Simulation summary

clean TiN(100) surface, reaction C2H2N3* + H2 → triazole + H* at a full inhibitor layer of 1,2,4-triazole (bound by triazole → C2H2N3* + ½ H2; 5.6 per nm²), 1.78 nm² surface unit cell by RPBE//r2SCAN+rVV10 (remark: r2SCAN+rVV10 missed its lab check on layers' densities and losses) → reaction energy before product desorption, relative to the separated reactants 1.09 eV, ΔE_rxn (separated reactants → separated products) 0.44 eV, by-product desorption energy -0.65 eV
amorphous HfO2 with 6.7 OH per 100 Å² of surface, reaction HfCl4 → HfCl3* + Cl* at a full inhibitor layer of benzoic acid (bound by PhCOOH + OH* → C7H5O2* + H2O; 5.0 per nm²), less one molecule per cell,, 1.19 nm² surface unit cell by optB88-vdW//r2SCAN+rVV10 (remark: not checked against measurements; one patch of a glass that a learned potential made) → reaction energy before product desorption, relative to the separated reactants -0.59 eV